First-principles data

Ta2Mo4Fe7 (space group R-3m) / PBE / heat of formation -0.11 eV atom⁻¹
TiWCB (space group R3m) / WC (remark: doubtful: it includes the strain energy of another functional's geometry) / heat of formation -0.55 eV atom⁻¹
NiSnO3 (nickel stannate) (space group R-3, rhombohedral) / PBE+U / heat of formation -1.73 eV atom⁻¹
WPt3Te8 (space group Imm2, orthorhombic) / rev-vdW-DF2 / heat of formation -0.04 eV atom⁻¹
GaInO3 (space group R3, rhombohedral) / MACE-MPA-0 (machine-learned potential) / heat of formation -1.76 eV atom⁻¹
ReFe2Si7 (space group Cmcm, orthorhombic) / PBE / heat of formation -0.27 eV atom⁻¹
MgCaZn2O4 (space group P-42m, tetragonal) / SevenNet-0 (machine-learned potential) / heat of formation -2.06 eV atom⁻¹
W2Se3S (space group Cm, monoclinic) / rev-vdW-DF2 / heat of formation -0.65 eV atom⁻¹
MgLaAlO4 (space group I4mm, tetragonal) / TPSS (remark: doubtful: it includes the strain energy of another functional's geometry) / heat of formation -2.53 eV atom⁻¹
GeCSi2O8 (space group C2, monoclinic) / PBE / heat of formation -1.90 eV atom⁻¹
ScInNb2O8 (space group P2, monoclinic) / MACE-MPA-0 (machine-learned potential) / heat of formation -2.76 eV atom⁻¹
PdFe (space group P-6m2) / PET-OMat-S (machine-learned potential) / heat of formation 0.00 eV atom⁻¹
Cd2SbVAs4 (space group Pmm2, orthorhombic) / r2SCAN / heat of formation -0.04 eV atom⁻¹
YAlN2 (space group P4/mmm, tetragonal) / MACE-MPA-0 (machine-learned potential) / heat of formation -1.03 eV atom⁻¹
Dy2Fe2Zn (space group Fdd2) / PBE / heat of formation -0.03 eV atom⁻¹
CaSrRu2O6 (space group Amm2) / PBEsol / heat of formation -1.90 eV atom⁻¹
Cr4ZnSiC2 (space group P-6m2, hexagonal) / SevenNet-l3i5 (machine-learned potential) / heat of formation -0.20 eV atom⁻¹
In3AlPSb3 (space group Pmm2) / PBE / heat of formation -0.13 eV atom⁻¹
Ge3SSe2 (space group Immm, orthorhombic) / TPSS (remark: doubtful: it includes the strain energy of another functional's geometry) / heat of formation -0.25 eV atom⁻¹
InN (indium nitride) (space group P-6m2, hexagonal), initial structure: P-6m2 / r²SCAN+D3(BJ) (remark: doubtful: it includes the strain energy of another functional's geometry) / heat of formation 0.25 eV atom⁻¹ [lab value: InN (wurtzite, P63mc): formation enthalpy = -21 kJ/mol (298 K)]
Sr2TiRuS6 (space group I4/m, tetragonal) / LDA (remark: doubtful: it includes the strain energy of another functional's geometry) / heat of formation -1.38 eV atom⁻¹
WZrS4 (space group P-6m2, hexagonal) / optB88-vdW (remark: doubtful: it includes the strain energy of another functional's geometry) / heat of formation -1.23 eV atom⁻¹
HfZrW2Cr2 (space group Imm2, orthorhombic) / revTPSS (remark: doubtful: it includes the strain energy of another functional's geometry) / heat of formation -0.07 eV atom⁻¹
Sc2GaAlN4 (space group P3m1) / PBEsol / heat of formation -1.37 eV atom⁻¹
In2GaScAs4 (space group P3m1, trigonal) / PBEsol / heat of formation -0.34 eV atom⁻¹
PtNi3Ge4 (space group Pm, monoclinic) / MACE-MPA-0 (machine-learned potential) / heat of formation -0.34 eV atom⁻¹
MgZn2O3 (space group P3m1, trigonal), P3m1 atomic arrangement with 33% mixed pairs / MACE-MPA-0 (machine-learned potential) / heat of formation -1.97 eV atom⁻¹
NaPb2ReO6 (space group Fm-3m, cubic) / PBEsol / heat of formation -1.43 eV atom⁻¹
Sn4S5Se3 (space group Cm, monoclinic), Cm atomic arrangement with 50% mixed pairs / PET-OMAD-S (machine-learned potential) (remark: doubtful: it includes the strain energy of another functional's geometry) / heat of formation -0.40 eV atom⁻¹
La2TiRuO6 (space group P4/mmm) / PBEsol (remark: doubtful: it includes the strain energy of another functional's geometry) / heat of formation -2.68 eV atom⁻¹
Cd2Ge (space group Fm-3m, cubic) / LDA / heat of formation 0.11 eV atom⁻¹
CoPtSi2 (space group Pmm2, orthorhombic) / PET-OMat-S (machine-learned potential) / heat of formation -0.49 eV atom⁻¹